Calculated properties

gaseous IrCp(CO)(PMe3), name: carbonyl(cyclopentadienyl)(trimethylphosphine)iridium / binary-encounter-Bethe (BEB) theory on Hartree-Fock orbitals with an ωB97M-V threshold (remark: not checked against measurements; Hartree-Fock's electronic state may differ from DFT's) / total electron-impact ionization cross section at 8 eV 0.453 Å² / total electron-impact ionization cross section at 10 eV 1.34 Å² / total electron-impact ionization cross section at 12 eV 2.85 Å² / total electron-impact ionization cross section at 15 eV 5.57 Å² / total electron-impact ionization cross section at 20 eV 11.9 Å² / total electron-impact ionization cross section at 30 eV 21.6 Å²